Computed values

Crystal & Case & Functional & Remark & Result \\
\hline
Si(001)-(2×1):H surface (termination intact outside the sites involved) & band of the bend of GeH bonded to Cl and two Si (the lower in wavenumber of 2 such; one mode per cell) at the reacting site before the step Cl* + H* → HCl(g) (with one atom from each of two neighbouring top atoms that aren't dimerised (GeH-Cl and GeH-H); each site atom also has an outer H), cell covering 2.4 square nanometres & rev-vdW-DF2 & - & harmonic wavenumber 565 cm-1 \\
dried amorphous SiO2, with strained, exposed Si and 1.4 free OH per nm² & band of the antisymmetric Hf-Cl stretch of Cl bonded to Hf (2 modes per cell) at the reacting site after the step O-H* + HfCl4 → O-HfCl3* + HCl, 1.5 nm² cell & r²SCAN+rVV10 & such values missed their lab check in r2SCAN+rVV10; one small patch, and a learned potential made the glass; the product may have lower forms & harmonic wavenumber (intensity-weighted mean) 395 cm-1 \\